Within transition-state theory on r2SCAN+rVV10 with PBEsol's prefactor, an O adatom on W(211) (remark: this method missed its lab check on barriers; the program warned about an electronic state; the slab's magnetism may be an artefact) is found to have a Γ$_{hop}$ per path in the second easiest direction at 25 °C of 1.2e-16 s⁻¹, a Γ$_{hop}$ per path in the second easiest direction at 100 °C of 7.2e-11 s⁻¹, a Γ$_{hop}$ per path in the second easiest direction at 250 °C of 0.00028 s⁻¹ and a Γ$_{hop}$ per path in the second easiest direction at 400 °C of 1.3 s⁻¹.